Computed values

Q: What does r2SCAN+rVV10 give for clean beta-phase Ga2O3(010) substrate after Mo(CO)6 adsorption (molecular adsorption, coverage 0.73 nm⁻²) (remark: the surface is metastable, as it has a lower form)?
A: The closest bonding distance of adsorbate Mo to surface Ga is 2.73 Å, the closest bonding distance of adsorbate O to surface Ga is 1.98 Å, the closest bonding distance of adsorbate C to surface O is 1.34 Å, the largest Δd(Mo-C) on adsorption is 0.200 Å and the largest Δd(C-O) on adsorption is 0.111 Å.